Task: estimate the ωB97M-V//ωB97X-D3(BJ) result for the gas-phase EI fragmentation Mo(CF3)Cl5 + e⁻ → [Mo(CF3)Cl4]⁺ (rearrangement ion) + Cl + 2e⁻ (remark: not checked against measurements).
Answer: thermochemical threshold energy at 0 K 9.47 eV

Q: What does PBE0-D3(BJ)//ωB97X-D3(BJ) give for dissociative ionization of gas-phase FeI2 by electron impact to give FeI⁺ + I + 2e⁻ (remark: not checked against measurements; includes a large, rough spin-orbit shift)?
A: The thermochemical threshold energy at 0 K is 10.99 eV.